Simulation summary

Within r2SCAN on r2SCAN+rVV10 geometries, a free-standing (101) film of 5 cation layers cut from tetragonal (P42/nmc) Hf0.5Zr0.5O2 (indexed on a 3.6 × 3.6 × 5.2 Å cell, Hf and Zr in alternate planes, with 2 H2O taken up on each face per 45 Å² cell) (remark: not checked against measurements; it may have no barrier to the lower form; sensitive to the arrangement of H; only metastable) is found to have a magnitude of the difference between its faces' vacuum levels of 0.16 eV.

Within r2SCAN+rVV10, a free-standing (010) film of 6 cation layers cut from polar orthorhombic (Pmn21) HfO2 (indexed on a 3.4 × 5.1 × 3.8 Å cell, with 1 H2O taken up on each face per 26 Å² cell) (remark: not checked against measurements; sensitive to the arrangement of H) is found to have a magnitude of the difference between its faces' vacuum levels of 0.01 eV and a change in ionisation energy from the bare film (from the bulk band edge, mean of both faces) of -1.67 eV.